a (107)-oriented Re$_{3}$Ni$_{4}$ surface (No. 139) (spin-paired calculation) was studied in r²SCAN, where its work function equals 5.26 eV.
a (0001)-oriented Hf$_{5}$Sn$_{3}$B surface (No. 193) was studied in r²SCAN, where its work function equals 3.49 eV.